| Crystal | System | Functional | Remark | Result |
|---|---|---|---|---|
| α-cristobalite SiO₂(101) surface with 4.9 single silanol groups per nm² | C atom (bonded to 3 H and C; one of 9 alike) of intact adsorbed Ga(tBu)3, surface concentration Γ = 0.61 nm⁻² | PBEsol ΔSCF on r²SCAN+rVV10 geometries | its lab check passed, but had no case like this | E_B(C 1s) (adsorbate-free surface E_vac = 0, calibrated to one experimental line) 289.40 eV |
| pristine (0001) facet of β-phase Si₃N₄ | C atom (in C4H10AlO; bonded to H, O and 2 C) of the adsorbed product of the step AlMe2(OiPr) → AlMe(OiPr)* + Me*, surface concentration Γ = 0.67 nm⁻² | r²SCAN ΔSCF on r²SCAN+rVV10 geometries | its lab check passed, but had no case like this; the surface is metastable, as it has a lower form; the product may have lower forms | E_B(C 1s) (adsorbate-free surface E_vac = 0, calibrated to one experimental line) 292.52 eV |
| hydroxylated monoclinic HfO2(-111), with 2.3 terminal OH and 2.3 bridging OH per nm² | C atom (bonded to N and 3 C; one of 2 alike) of intact adsorbed W(NtBu)2(NMe2)2, coverage 0.57 per nm² | PBEsol ΔSCF on r²SCAN+rVV10 geometries | its lab check passed, but had no case like this; at best metastable, as a reacted form is lower | E_B(C 1s) (adsorbate-free surface E_vac = 0, calibrated to one experimental line) 291.18 eV |
| uncovered (111) face of nickel | C atom (in CO; bonded to O, and to 3 Ni of the surface) of reacted Mo(CO)6 (split into C5MoO5 (on Ni) and CO (on Ni)), surface concentration Γ = 1.20 nm⁻² | PBEsol ΔSCF on r²SCAN+rVV10 geometries | its lab check passed, but had no case like this; other products may be lower | C 1s core-level binding energy relative to E_F (calibrated against one experimental peak) 285.41 eV |
| uncovered (0001) face of ruthenium | C atom (bonded to H and 2 C, and to Ru of the surface; one of 4 alike) of intact adsorbed HfCp2Cl2, surface concentration Γ = 0.99 nm⁻² | PBEsol ΔSCF on r²SCAN+rVV10 geometries | its lab check passed, but had no case like this; partly dissociated, with a bond stretched by over 18% | C 1s core-level binding energy relative to E_F (calibrated against one experimental peak) 284.28 eV |
| OH-terminated m-ZrO₂(001) (7.5 bridging OH nm⁻²) | C atom (in C6H17HfN2O; bonded to 3 H and C; one of 2 alike) of the adsorbed product of the step O-Hf(NEtMe)3* + H2O → O-Hf(NEtMe)2(OH)* + HNEtMe (earlier: Hf(NEtMe)4 binds at O-H and loses NEtMe as HNEtMe), surface concentration Γ = 0.93 nm⁻² | PBEsol ΔSCF on r²SCAN+rVV10 geometries | its lab check passed, but had no case like this; the product may have lower forms | E_B(C 1s) (adsorbate-free surface E_vac = 0, calibrated to one experimental line) 289.45 eV |
| OH-terminated α-Al₂O₃(0001) with terminal and bridging OH densities of 5.1 and 5.1 nm⁻², respectively | C atom (bonded to H and 2 C) of intact adsorbed acetylacetone (enol), surface concentration Γ = 0.73 nm⁻² | PBEsol ΔSCF on r²SCAN+rVV10 geometries | a bond of the surface opens | E_B(C 1s) (adsorbate-free surface E_vac = 0, calibrated to one experimental line) 290.87 eV |
| Si(100)-(2×1), with one H on each dimer atom | C atom (in C2HCoO2; bonded to O and Co; one of 2 alike) of the adsorbed product of the step Si-H* + CoCp(CO)2 → Si-Co(CO)2* + CpH, coverage 0.85 per nm² | r²SCAN ΔSCF on r²SCAN+rVV10 geometries | its lab check passed, but had no case like this; the product may have lower forms; less sure, as electrons probably drifted into a level that the hole pulls down | E_B(C 1s) (adsorbate-free surface E_vac = 0, calibrated to one experimental line) 290.87 eV |
| hydroxylated (0001) slab of hexagonal La₂O₃ (OH coverage: 10.0 nm⁻²) | C atom (in C2H6In; bonded to 3 H and In; one of 2 alike) of the adsorbed product of the step O-H* + InMe3 → O-InMe2* + CH4, surface concentration Γ = 0.83 nm⁻² | HSE06 ΔSCF on r²SCAN+rVV10 geometries | its lab check passed, but had no case like this; one of several forms of this termination; the surface is metastable, as it has a lower form; the product may have lower forms; a little less sure, as it converged slowly | E_B(C 1s) (adsorbate-free surface E_vac = 0, calibrated to one experimental line) 288.06 eV |
| bare, unpassivated (110) RuAl | C atom (bonded to H and 2 C, and to Ru of the surface; one of 5 alike) of intact adsorbed NiCp2, surface concentration Γ = 1.00 nm⁻² | r²SCAN ΔSCF on r²SCAN+rVV10 geometries | its lab check passed, but had no case like this; partly dissociated, with a bond stretched by over 18% | C 1s core-level binding energy relative to E_F (calibrated against one experimental peak) 283.97 eV |
| bare AlN(10-10) | C atom (in C4H10Ga; bonded to 2 H, C and Ga; one of 2 alike) of reacted GaEt3 (split into C4H10Ga (on Al and N) and C2H5 (on Al)), coverage 1.08 per nm² | HSE06 ΔSCF on r²SCAN+rVV10 geometries | its lab check passed, but had no case like this; other products may be lower | E_B(C 1s) (adsorbate-free surface E_vac = 0, calibrated to one experimental line) 289.34 eV |
| Ge(100)-(2×1), with one OH and one H on each dimer, and every OH on the same side of the row | C atom (in C9H21O3Ti; bonded to H, O and 2 C; one of 3 alike) of the adsorbed product of the step O-H* + Ti(OiPr)4 → O-Ti(OiPr)3* + iPrOH, coverage 0.78 per nm² | HSE06 ΔSCF on r²SCAN+rVV10 geometries | its lab check passed, but had no case like this; the product may have lower forms | E_B(C 1s) (adsorbate-free surface E_vac = 0, calibrated to one experimental line) 291.33 eV |
| bare Ti(0001) | C atom (in C3H7Si; bonded to 2 H and Si, and to 3 Ti of the surface; one of 2 alike) of reacted SiMe3Cl (split into C3H7Si (on Ti), 2 × H (on Ti) and Cl (on Ti)), coverage 0.84 per nm² | PBEsol ΔSCF on r²SCAN+rVV10 geometries | its lab check passed, but had no case like this; other products may be lower | C 1s core-level binding energy relative to E_F (calibrated against one experimental peak) 283.72 eV |
| hydroxylated anatase TiO2(001), with 4.7 terminal OH per nm² | C atom (in C2H5O; bonded to 3 H and C) of the adsorbed product of the step OH* + EtOH → OEt* + H2O, coverage 0.78 per nm² | r²SCAN ΔSCF on r²SCAN+rVV10 geometries | the real surface's full reconstruction is left out; the product may have lower forms | E_B(C 1s) (adsorbate-free surface E_vac = 0, calibrated to one experimental line) 290.07 eV |
| bare NiSi(010), in the setting Pnma, whose b is the shortest axis | C atom (bonded to 3 H and C; one of 2 alike) of intact adsorbed ZnEt2, coverage 0.44 per nm² | r²SCAN ΔSCF on r²SCAN+rVV10 geometries | its lab check passed, but had no case like this; the thin slab distorts; the surface is metastable, as it has a lower form; at best metastable, as a reacted form is lower | C 1s core-level binding energy relative to E_F (calibrated against one experimental peak) 284.05 eV |
| uncovered (111) face of platinum | C atom (bonded to H, O and 2 C) of intact adsorbed iPrOH, surface concentration Γ = 0.94 nm⁻² | r²SCAN ΔSCF on r²SCAN+rVV10 geometries | - | C 1s core-level binding energy relative to E_F (calibrated against one experimental peak) 285.69 eV |
| bare Si0.5Ge0.5(100), with buckled dimers (p(2×2)) | C atom (bonded to 3 H and C; one of 2 alike) of intact adsorbed iPrOH, coverage 0.82 per nm² | HSE06 ΔSCF on r²SCAN+rVV10 geometries | one random arrangement of the alloy | E_B(C 1s) (adsorbate-free surface E_vac = 0, calibrated to one experimental line) 290.15 eV |
| uncovered (110) face of tantalum | C atom (in CH3; bonded to 3 H, and to 3 Ta of the surface; one of 2 alike) of reacted InMe3 (split into CH3In (on Ta) and 2 × CH3 (on Ta)), surface concentration Γ = 0.81 nm⁻² | PBEsol ΔSCF on r²SCAN+rVV10 geometries | its lab check passed, but had no case like this; other products may be lower | C 1s core-level binding energy relative to E_F (calibrated against one experimental peak) 284.26 eV |
| uncovered (110) face of tungsten | C atom (in CH3; bonded to 3 H, and to 3 W of the surface; one of 3 alike) of the adsorbed product of the step AlMe* → Al* + Me* (earlier: AlMe3 monomer dissociates at its bond to Me, then the fragment gives Me to the face), surface concentration Γ = 0.88 nm⁻² | r²SCAN ΔSCF on r²SCAN+rVV10 geometries | its lab check passed, but had no case like this; the product may have lower forms | C 1s core-level binding energy relative to E_F (calibrated against one experimental peak) 284.43 eV |
| distorted cubic TaN(100) without adsorbates | C atom (bonded to H and 2 C; one of 2 alike) of intact adsorbed CoCp2, surface concentration Γ = 0.65 nm⁻² | RPBE ΔSCF on r²SCAN+rVV10 geometries | its lab check passed, but had no case like this; the thin slab distorts; the surface is metastable, as it has a lower form; partly dissociated, with a bond stretched by over 18%; the slab is probably too thin, so it may be 0.4 eV off | C 1s core-level binding energy relative to E_F (calibrated against one experimental peak) 284.45 eV |
| bare, unpassivated (111) Cu₂O | C atom (in C2F3O2; bonded to 3 F and C) of reacted CF3COOH (split into C2F3O2 (on Cu) and H (on O)), surface concentration Γ = 0.81 nm⁻² | r²SCAN ΔSCF on r²SCAN+rVV10 geometries | its lab check passed, but had no case like this; another termination may be more stable; the surface is metastable, as it has a lower form; includes a rearrangement of the slab; other products may be lower; less sure, as electrons probably drifted into a level that the hole pulls down | E_B(C 1s) (adsorbate-free surface E_vac = 0, calibrated to one experimental line) 297.02 eV |
| amorphous InGaZnO4 with 6.9 OH per nm² | C atom (bonded to 3 H and N; one of 6 alike) of intact adsorbed In(NMe2)3, coverage 0.86 per nm² | HSE06 ΔSCF on r²SCAN+rVV10 geometries | its lab check passed, but had no case like this; one small patch, and a learned potential made the glass; the surface is metastable, as it has a lower form | E_B(C 1s) (adsorbate-free surface E_vac = 0, calibrated to one experimental line) 290.74 eV |
| bare, unpassivated (100) MgO | C atom (in a molecule with no bond to the surface; bonded to 2 H and 2 C; one of 2 alike) of intact adsorbed Ru(EtCp)2, surface concentration Γ = 0.71 nm⁻² | PBEsol ΔSCF on r²SCAN+rVV10 geometries | its lab check passed, but had no case like this | E_B(C 1s) (adsorbate-free surface E_vac = 0, calibrated to one experimental line) 289.86 eV |
| (0001) face of wurtzite-structure ZnO after hydroxylation, carrying 5.6 OH bridges per nm² | C atom (in C2H5; bonded to 3 H and C) of reacted ZnEt2 (split into C2H5Zn (on O) and C2H5 (on Zn)), surface concentration Γ = 0.92 nm⁻² | PBEsol ΔSCF on r²SCAN+rVV10 geometries | its lab check passed, but had no case like this; the slab has an unscreened polarization field; the slab's own field lowers the top's lines by roughly 0.2 eV against the substrate's; other products may be lower | E_B(C 1s) (adsorbate-free surface E_vac = 0, calibrated to one experimental line) 287.72 eV |
| clean C54 TiSi₂(001) surface | C atom (bonded to N and 3 C; C-N 1.44 Å, C-C 1.54 Å) of intact adsorbed W(NtBu)2(NMe2)2, surface concentration Γ = 0.64 nm⁻² | RPBE ΔSCF on r²SCAN+rVV10 geometries | its lab check passed, but had no case like this; the thin slab distorts; the surface is metastable, as it has a lower form; partly dissociated, with a bond stretched by over 18%; a bond of the surface opens | C 1s core-level binding energy relative to E_F (calibrated against one experimental peak) 286.22 eV |
| uncovered (100) face of copper | C atom (bonded to 3 H and C; one of 2 alike) of intact adsorbed acetylacetone (enol), surface concentration Γ = 0.99 nm⁻² | PBEsol ΔSCF on r²SCAN+rVV10 geometries | its lab check passed, but had no case like this | C 1s core-level binding energy relative to E_F (calibrated against one experimental peak) 284.62 eV |
| pristine (010) facet of β-phase Ga₂O₃ | C atom (in C4F5; bonded to F and C, and to O of the surface) of reacted hexafluorobutadiene (split into F (on Ga) and C4F5 (on Ga and O)), surface concentration Γ = 0.73 nm⁻² | HSE06 ΔSCF on r²SCAN+rVV10 geometries | its lab check passed, but had no case like this; the surface is metastable, as it has a lower form; other products may be lower; less sure, as electrons probably drifted into a level that the hole pulls down | E_B(C 1s) (adsorbate-free surface E_vac = 0, calibrated to one experimental line) 295.82 eV |
| bare, unpassivated (101̄0) GaN | C atom (in C5HF6O2; bonded to H and 2 C) of reacted hexafluoroacetylacetone (enol) (split into C5HF6O2 (on Ga and N) and H (on N)), surface concentration Γ = 1.01 nm⁻² | HSE06 ΔSCF on r²SCAN+rVV10 geometries | its lab check passed, but had no case like this; other products may be lower | E_B(C 1s) (adsorbate-free surface E_vac = 0, calibrated to one experimental line) 289.41 eV |